First-principles data

tetragonal ScAsO4 [I-4], in the unit cell of AlAsO4 / DFT-PBE / lowest optical phonon at the zone centre (negative if imaginary) 113.7 cm⁻¹
InGaAs2 [P3m1] / PET-OMAD-S (machine-learned potential) / lowest optical phonon at the zone centre (negative if imaginary) 44.95 cm⁻¹